{"compound": "Ga2O3 (amorphous)", "system": "Ga atom (bonded to 5 O at 1.87 to 2.09 Å) (the lower in coupling of 2 such), quenched structure 6, no defects", "method": "r2SCAN", "remark": "such values missed their lab check; a learned potential made the glass", "quadrupole coupling C_Q of ⁷¹Ga [MHz]": -26.9, "field-gradient asymmetry η": 0.54}
{"compound": "oxygen vacancy with an added fluorine atom near the interface of monoclinic HfO2(001) deposited on amorphous SiO2", "system": "at a depth of 0.7 Å in monoclinic HfO2 from interface 1", "method": "r2SCAN", "remark": "one site in one model; not checked against measurements", "passivation reaction energy (negative if exothermic) exchanging atoms with F2 molecules (Fermi level at mid-gap of monoclinic HfO2) [eV]": -5.36, "passivation reaction energy (negative if exothermic) from HF, releasing 1/2 H2 (Fermi level at mid-gap of monoclinic HfO2) [eV]": -2.54}
{"compound": "initially adsorbate-free monoclinic WO3(001) after uptake of 5.5 HBr per nm²", "system": "1.08 nm² supercell", "method": "r2SCAN+rVV10", "mean Bader charge before the modification (surface O bonded to 3 H of the added atoms) [e]": -0.79, "mean Bader charge after the modification (surface O bonded to 3 H of the added atoms) [e]": -1.20}
{"compound": "α-alumina", "space_group": "R-3c", "system": "Y_Al-V_Al complex, charge 0, spin 1/2, about C1 symmetry, nucleus: Al with 6 O at 1.83 to 1.98 Å, 1.98 Å from the atom with the most spin", "method": "DD-PBE0 on HSE06 geometries", "remark": "a lower, rearranged state exists; the isotropic part lacks core polarization", "isotropic ²⁷Al hyperfine coupling a [MHz]": -12.3, "axial ²⁷Al hyperfine coupling b (A∥ = a + 2b) [MHz]": 1.06}
{"compound": "amorphous phase of TiSi2O6", "system": "one H2O molecule", "method": "transition-state theory on rev-vdW-DF2 on r2SCAN+rVV10 geometries", "remark": "not checked against measurements; a learned potential made the glass; may hold only below about 10^-4 Pa; uncertain by an order of magnitude or more; a real film may be far more permeable; in some cells one of the path's saddles is unconfirmed, so the barrier may be too low, or a lower path may be missing", "log10 of the permeability in mol/(m s Pa) (dilute gas, 25 °C, median over 5 cells)": -21.5}
{"compound": "cubic IrAl", "space_group": "Pm-3m", "system": "Ar_i, in equilibrium with argon at 1 bar, assuming no compound precipitates", "method": "PBEsol on rescaled r2SCAN geometries", "remark": "not checked against measurements; the real crystal is probably full of vacancies, unlike this ideal one; the small cell strains the interstitial, raising its energy", "log10 of the solubility in Ar atoms per host atom (100 °C)": -196.2, "log10 of the solubility in Ar atoms per host atom (400 °C)": -111.7, "log10 of the solubility in Ar atoms per host atom (800 °C)": -72.4}
{"compound": "interstitial F at the (112)[1-10] symmetric tilt grain boundary in C11b WSi2", "system": "1 solute atom per 0.82 nm²", "method": "PBEsol", "remark": "not checked against measurements; on the faces it's nearly two separate defects", "Rice-Wang change in the work of separation per solute atom (negative if embrittling) (solute left where the cleavage finds it) [eV]": -3.15}
{"compound": "the reaction CH3CH(CH3)NCHCH* → CH3CH(CH3)N* + C2H2* on Al-terminated Ni2Al3(10-11)", "method": "optB88-vdW//rev-vdW-DF2", "remark": "not checked against measurements", "reaction energy (each species adsorbed separately) [eV]": -0.60}
{"compound": "2H-MoS2", "space_group": "P63/mmc", "system": "Nb on Mo's site next to interstitial H, 2H polytype, at the measured lattice, charge 0, atom: Nb with 6 S at 2.42 to 2.46 Å, part of the defect", "method": "r2SCAN ΔSCF", "remark": "such values missed their lab check, which had only other elements", "core-level Nb 3d binding-energy shift (relative to Nb on Mo's site at charge -1) [eV]": 0.50, "initial-state part of the Nb 3d shift (relative to Nb on Mo's site at charge -1) [eV]": 0.51, "final-state (screening) part of the Nb 3d shift (relative to Nb on Mo's site at charge -1) [eV]": -0.01}
{"compound": "fluorinated (111) facet of bixbyite Y2O3 carrying 3.1 F per square nanometre", "system": "reaction Y(NMe2)2* + F* + HNMe2(g) → Y(NMe2)3* + HF(g) at a top Y atom (originally bonded to 3 O and 3 F), 1.94 nm² supercell", "method": "ωB97M-V//r2SCAN+rVV10", "remark": "not checked against measurements; a state may be metastable", "reaction energy of the ligand's uptake [eV]": 2.27}
{"compound": "hydroxylated monoclinic HfO2 (-111) facet with 2.3 terminal OH and 2.3 μ-OH groups per nm²", "system": "W atom (in C8H19N2OW; bonded to 2 N and O, and to 2 O of the surface) of the adsorbed product of the step O-W(NtBu)2(NMe2)* + H2O → O-W(NtBu)2(OH)* + HNMe2 (earlier: W(NtBu)2(NMe2)2 binds at O-H and loses NMe2 as HNMe2), 0.76 nm⁻² coverage", "method": "r2SCAN+rVV10", "remark": "the product may have lower forms", "shortest bond length W-N [Å]": 1.75, "longest bond length W-N [Å]": 1.88, "bond length W-O [Å]": 2.00, "shortest bond length W-O (to the surface) [Å]": 1.85, "longest bond length W-O (to the surface) [Å]": 2.12, "height above the adsorbate-free surface's top heavy atom [Å]": 0.7}
{"compound": "gaseous SiH3(CH2SiMe3)", "system": "name: (trimethylsilylmethyl)silane", "method": "binary-encounter-Bethe (BEB) theory on G0W0 levels//ωB97X-D3(BJ)", "remark": "not checked against measurements", "electron energy at the peak of the ionization cross section [eV]": 66}
{"compound": "tetragonal Ti2N (dititanium nitride)", "space_group": "P42/mnm", "system": "antimony diffusing interstitially", "method": "optB86b-vdW on r2SCAN geometries", "remark": "not checked against measurements", "migration barrier (along [001]) [eV]": 0.80, "migration barrier (in all three dimensions) [eV]": 2.23, "solution energy at the highest saddle (against bulk Sb) [eV]": 6.28}
{"compound": "interstitial O near the polar-face SiO2/4H-SiC interfaces, model 3", "system": "0.1 Å into the 4H-SiC from interface 1, the Si face, (0001), of 4H-SiC against SiO2, bonded to 1 C + 1 Si at charge 0", "method": "HSE06", "remark": "one site in one model", "net spin moment (charge state 0) [μB]": 0.00, "length of the O atom's shortest bond, to C (charge state 0) [Å]": 1.449, "intrinsic atomic orbital (IAO) charge of the O atom (charge state 0) [e]": -0.65}
{"compound": "tetragonal SrTiO3", "space_group": "I4/mcm", "system": "Pd on Ti's site, charge -1, spin 1/2, about C1 symmetry, nucleus: O with 1 Ti at 1.88 Å, 1 Pd at 2.01 Å and 4 Sr at 2.67 to 2.86 Å, 2.01 Å from the atom with the most spin", "method": "HSE06", "remark": "some of the distortion may be the host's own", "net p spin on the atom (in its PAW sphere) [electrons]": 0.014}
{"compound": "amorphous ternary oxide containing indium and zinc in a mole ratio of 1 to 2", "system": "O atom (bonded to 4 In; 3.30 Å from the defect) at an O vacancy (charge 0; the missing O was bonded to 1 In and 3 Zn; nearest metals Zn at 1.6 Å, In at 1.6 Å, Zn at 2.2 Å, Zn at 2.8 Å and In at 3.3 Å)", "method": "LAK on r2SCAN geometries", "remark": "such values missed their lab check; a learned potential made the glass; it may ionize in a larger cell", "quadrupole coupling C_Q of ¹⁷O [MHz]": -1.43}